Simulation summary

Within r2SCAN with half a core hole, an O atom (of a hydroxyl; neighbours Ga at 1.95 Å (which has 4 O), Zn at 1.98 Å (4 O); H at 1.002 Å; 1.0 Å from the defect) at interstitial H (charge +1; as a hydroxyl; nearest metals Ga at 2.3 Å, Zn at 2.3 Å, Zn at 2.7 Å, Ga at 2.8 Å and In at 3.0 Å) in underdense amorphous InGaZnO4 of density 5.53 g/cm³ (1 eV broadening applied, energy calibrant: measured ZnO peak) (remark: such values missed their lab check; a learned potential made the glass) is found to have an onset energy of the oxygen K-edge NEXAFS spectrum at the 0.25 Mb level of 533.44 eV, an O K-edge XAS centroid (528–548 eV) of 540.04 eV, an O K-edge NEXAFS peak position (1st of 2) of 537.3 eV and an O K-edge photoabsorption peak location (no. 2 of 2) of 540.5 eV.
An aluminum-for-zirconium substitution adjacent to a tantalum-for-hafnium substitution in ordered Hf0.5Zr0.5O2 (Pc, #7) (polar orthorhombic phase, Hf and Zr in alternate (001) planes, charge -1, spin 1/2, about C1 symmetry, nucleus: Ta with 7 O at 2.01 to 2.29 Å, part of the defect and with the most spin) was studied in hybrid DFT (HSE06) (remark: transition-metal guests' couplings missed their lab check; the orbital term is left out, and may be large; the isotropic part lacks core polarization; in a test radical the isotropic part was over 25% off the all-electron value), where its dipolar hyperfine coupling constant of ¹⁸¹Ta (T in A∥ = a_iso + 2T) equals -75.3 MHz.
Within r2SCAN+rVV10, the band of the bend of SiH bonded to Ge and two Si (mixed with the wag of PH2 bonded to Ge; 3 modes per cell) at the reacting site after the step PH3(g) → PH2* + H* (at two bonded surface atoms (bare Ge and bare Ge)) on Si(110) with adsorbed H covering the rest of the surface (1.3 nm² per periodic cell) (remark: the product may have lower forms) is found to have an assigned motion's contribution to the vibrational band of 61 %.
Within HSE06 ΔSCF on r2SCAN+rVV10 geometries, a C atom (bonded to 3 H and C; one of 3 alike) of intact adsorbed NEt3 on hydroxylated monoclinic ZrO2(-111), with 4.5 bridging OH per nm² (coverage 0.75 per nm²) (remark: its lab check passed, but had no case like this) is found to have a C 1s core-level binding energy (CLBE, from the surface's pre-adsorption vacuum level, aligned to one measured peak) of 290.03 eV.
Within HSE06 on r2SCAN geometries, an In atom (bonded to 5 O; 3.28 Å from the defect) at interstitial H (charge -1; as H on metal; nearest metals Zn at 1.9 Å, In at 2.0 Å, Zn at 2.1 Å, Zn at 2.8 Å and In at 3.3 Å) in a-InZnO (In:Zn = 2:1) (remark: such values missed their lab check, which had only other elements; a learned potential made the glass; usually not the lowest form at this charge) is found to have a ¹¹⁵In C_Q of -134 MHz.
Au on Si's site in 4H-SiC (P63mc) (4H polytype, charge -2, spin 1/2, on the hexagonal site of Si, about Cs symmetry, nucleus: Si with 4 C at 1.80 to 1.90 Å, 3.12 Å from the atom with the most spin, mean of 2 alike) was studied in r2SCAN on HSE06 geometries, where its integrated spin magnetization in the atom's Voronoi volume equals 0.005 electrons.
gaseous Mo(vtms)(CO)4⁻ (doublet, anion of: tetracarbonyl(vinyltrimethylsilane)molybdenum) was studied in ωB97X-D3(BJ), where its shortest center-to-ligand Mo-C distance equals 1.940 angstrom, its maximum Mo–C distance (central atom to ligand) equals 2.326 angstrom, its smallest angle subtended at molybdenum by two bonded carbon atoms equals 87 deg, its maximum C-Mo-C angle equals 175 deg, its smallest C-Mo-vtms angle equals 90 degrees and its largest C-Mo-vtms angle equals 168 degrees.
Fluorine in an interstitial position in c-In2O3 (total spin moment of 2 μB in the +1 charge state and 1 μB in the 0 charge state) was studied in DD-r2SCAN (remark: the same atoms are lower as another defect; such values missed their lab check), where its photon energy of vertical emission on electron capture at charge +1, if radiative equals 1.64 eV.
Within r2SCAN+rVV10, the reaction WF5* → WF4* + F* (further dissociation; following WF6 → WF5* + F*; the grafted W is bonded to one Pt of the surface) on Pt(111) clean surface (in-plane supercell area 1.07 nm²) (remark: its electronic state is in doubt) is found to have a d(W–F) at the TS (bond cleaved) of 2.74 angstrom and a lower bound on ν_imag at the transition state of 103 1/cm.
Be on Al's site in zinc-blende AlAs (F-43m) (in its lowest form at each charge) was studied in DFT (r2SCAN) (remark: not checked against measurements), where its isotropic elastic dipole in charge state -1 with the Fermi level at the VBM (positive for lattice expansion) equals -5.0 eV.
Within harmonic transition-state theory on rev-vdW-DF2, scission of surface-bound Al(CH3)2Cl2 into surface-bound Al(CH3)Cl2 and CH3 on the Al/Ru termination of RuAl(110) (remark: this method missed its lab check on barriers; further bonds break past the saddle) is found to have a common logarithm of the rate constant of the back reaction in s⁻¹ per site, at 300 °C and unit coverages of 7.6.
An O atom (bonded to 1 In and 3 Zn; 2.58 Å from the defect) at interstitial H (charge -1; as H on metal; nearest metals Zn at 1.7 Å, Zn at 2.0 Å, In at 2.0 Å, In at 2.8 Å and Zn at 3.3 Å) in a-InZnO (In:Zn = 1:2) was studied in LAK on r2SCAN geometries (remark: such values missed their lab check; a learned potential made the glass; it may ionize in a larger cell; usually not the lowest form at this charge; the sign means little, as η is near 1), where its C_Q (e²qQ/h) of ¹⁷O equals -2.71 MHz.
Within r2SCAN+rVV10, polar orthorhombic (Pca21) ZrO2 with Sc on 3.12% of the cation sites and H on 1.56% of the anion sites (stress-free, one quasi-random Zr31ScO63H cell, lowest unconstrained path found for polarization reversal in 32 formula units) (remark: not checked against measurements; its saddle is one of uniform reversal) is found to have a ferroelectric switching barrier of 40.8 meV per formula unit.
A strontium-for-hafnium substitution adjacent to hydrogen in an interstitial position in ferroelectric orthorhombic HfO2 (charge 0, spin 1/2, about C1 symmetry, nucleus: O with 1 O at 2.06 Å, 2 Hf at 2.08 to 2.09 Å and 1 Sr at 2.32 Å, with the most spin) was studied in hybrid DFT (HSE06) (remark: this charge is never the stable one; the electron may be partly the host's own), where its ¹⁷O isotropic hyperfine coupling constant equals -57.4 MHz, its A_dip(¹⁷O) (A∥ = A_iso + 2A_dip) equals -96.6 MHz, its ¹⁷O nuclear quadrupole coupling e²Qq/h equals -9.87 MHz, its η_EFG equals 0.40, its integrated spin magnetization in the atom's Voronoi volume equals 0.595 electrons and its site-projected net spin of s character (PAW sphere) equals 0.011 electrons.
Within r2SCAN+rVV10 on rev-vdW-DF2 geometries, an ordered monolayer of the phosphonic acid C4H11O3P (R-PO(OH)2 → RPO3H* + H*, R = butyl, H* on a surface anion) on pristine MgO(100) (packing density 3.25 molecules/nm², 2 per supercell) (remark: not checked against measurements) is found to have a monolayer formation energy per molecule from the uncoated substrate and the vapor (negative values favorable) of -2.81 eV.
an O vacancy in amorphous In-Ga-Sn-Zn oxide (In:Ga:Sn:Zn = 2:1:1:2) (average over sites) was studied in DD-PBE0 + transition-state theory with r2SCAN prefactors (remark: a learned potential made the glass; not checked against measurements; only 11 of 24 sites gave a value; in r2SCAN it would probably ionise first at most sites; a larger cell would probably lower r2SCAN's barrier at most sites), where its log10(k/s⁻¹) for the lowest-barrier vacancy jump at 100 °C, q = 0 equals -12.9, its log10(k/s⁻¹) for the lowest-barrier vacancy jump at 250 °C, q = 0 equals -5.2 and its log10(k/s⁻¹) for the lowest-barrier vacancy jump at 400 °C, q = 0 equals -1.0.
SiFI3 on Co/Si-terminated CoSi2(110) was studied in rev-vdW-DF2, where its closest I(ads)–Co(surf) contact equals 2.69 angstrom, its F–Si bond distance in the adsorbate equals 1.60 angstrom and its r_max(Si–I), adsorbate-internal bonds equals 2.50 angstrom.
Within r2SCAN+rVV10, the reaction Si-O + NH3 → Si-NH2 + H-O of one molecule with one Si-O bond in Hf2Si2O5N2 glass (at one 1.65 Å bond picked as typical, with the attacked Si bonded to 2 O and 2 N, and the leaving O to 1 Si and 2 Hf at angles of 85° and 133° to the bond, at the transition state) (remark: a learned potential made the glass; other bonds change too; the highest of 2 saddles; a higher saddle may lie on the way) is found to have an imaginary normal-mode frequency with the remainder of the glass matrix immobilized of 201 1/cm, a r(Si_attacked–O_leaving) of 1.79 angstrom, a r(Si_attacked–N_molecule) of 2.43 angstrom, a distance of the transferred hydrogen atom from the molecule's nitrogen atom of 1.79 angstrom and a r(leaving O···transferred H) of 1.01 angstrom.
Within LAK on r2SCAN geometries, an O atom (bonded to 3 In; 2.95 Å from the defect) at an O vacancy holding two H (charge +2; as one H on metal and a hydroxyl; the missing O was bonded to 2 In and 2 Ga; nearest metals Ga at 2.0 Å, In at 2.3 Å, Ga at 2.3 Å, In at 3.0 Å and In at 3.3 Å) in a-InGaO (In:Ga = 1:1) (remark: such values missed their lab check; a learned potential made the glass) is found to have a C_Q (e²qQ/h) of ¹⁷O of 3.68 MHz.
V_O + H near the interface of a-La2O3 on a-SiO2 (depth in a-La2O3 = 1.8 Å, relative to interface 1) was studied in DFT (r2SCAN) (remark: one site in one model; a lower electronic state wasn't relaxed; not checked against measurements), where its binding energy of H relative to a free H atom (positive if bound), charge state 0 before and after binding equals 3.70 eV and its binding energy of H relative to a free H atom (positive if bound), Fermi level at the CBM of amorphous La2O3 equals 3.85 eV.
A lattice Sb atom given an initial recoil energy in Sb2Te3 (tetradymite structure, primary knock-on atom coordinated by 6 Te, 140-atom simulation cell at 0 K with the r2SCAN+rVV10 lattice, Miller-Bravais recoil direction [-0.49 -0.51 1 -0.26], 24° from the nearest bond direction, straight-line path passing 1.3 Å from the Te atom 2.9 Å ahead) was studied in r2SCAN molecular dynamics (remark: not checked against measurements; from the kinematics of one head-on collision with a free atom), where its minimum incident Xe ion energy to transfer the threshold displacement energy (any surviving defect) equals 12.5 eV and its threshold electron energy for any lasting knock-on damage equals 474 keV.
Within rev-vdW-DF2, an adatom of Cl on the Se face on free-standing monolayer WSSe (Janus 2H) is found to have a thermodynamically stable charge state with the Fermi level at mid-gap of -1 e.
Within HSE06 on r2SCAN geometries, an O atom (neighbours Ga at 1.88 Å (which has 5 O), Ga at 1.89 Å (3 O), Zn at 2.01 Å (4 O); 2.89 Å from the defect) at an O vacancy (charge +1; the missing O was bonded to 3 Ga; nearest metals Ga at 1.9 Å, Ga at 2.1 Å, Ga at 2.9 Å, Ga at 3.0 Å and Zn at 3.5 Å) in amorphous Ga-Zn oxide (Ga:Zn = 5:1) (remark: a learned potential made the glass; this form is never the stable one in HSE06) is found to have a spin-up minus spin-down s-electron count in the atomic PAW sphere of 0.006 electrons and a p component of the local spin magnetization in the PAW sphere of 0.053 electrons.
Within DFT (r2SCAN), a Ga atom (with a share of the trapped electrons; neighbours O at 1.89, 1.98 and 2.02 Å; nearest metal Ga at 2.52 Å; 1.69 Å from the defect) at an O vacancy (charge 0; the missing O was bonded to 3 Ga; nearest metals Ga at 1.4 Å, Ga at 1.7 Å, Ga at 2.3 Å, Ga at 3.3 Å and Ga at 3.4 Å) in Ga2O3 in the amorphous phase (remark: a learned potential made the glass; includes a lasting rearrangement of the glass) is found to have a s-electron gain inside the atomic sphere vs. the same atom with no defect of 0.14.